r2SCAN run on CsLi2(OH)3 (P21/m) finished: electrons per atom (filled shells, Cs 5p) = 5.9, band centre from the valence band top (filled shells, Cs 5p) = -6.46 eV, electrons per atom (filled shells, O 2p) = 5.2, band centre from the valence band top (filled shells, O 2p) = -1.57 eV, electrons per atom (filled shells, H 1s) = 0.3, band centre from the valence band top (filled shells, H 1s) = -4.52 eV
r2SCAN run on RbLi2(OH)3 (P21/m) finished: electrons per atom (filled shells, Rb 4p) = 5.9, band centre from the valence band top (filled shells, Rb 4p) = -8.84 eV, electrons per atom (filled shells, O 2p) = 5.3, band centre from the valence band top (filled shells, O 2p) = -1.57 eV, electrons per atom (filled shells, H 1s) = 0.3, band centre from the valence band top (filled shells, H 1s) = -4.48 eV
r2SCAN run on Sc4P3S (Pm-3m) finished: electrons per atom (filled shells, Sc 3d) = 1.8, band centre from the Fermi level (filled shells, Sc 3d) = -3.38 eV, electrons per atom (filled shells, P 3p) = 4.1, band centre from the Fermi level (filled shells, P 3p) = -3.20 eV, electrons per atom (filled shells, S 3p) = 4.8, band centre from the Fermi level (filled shells, S 3p) = -5.15 eV
r2SCAN run on La2GeSi3 (Pmm2) finished: electrons per atom (filled shells, Ge 4p) = 2.7, band centre from the Fermi level (filled shells, Ge 4p) = -3.54 eV, electrons per atom (filled shells, Si 3p) = 2.7, band centre from the Fermi level (filled shells, Si 3p) = -3.72 eV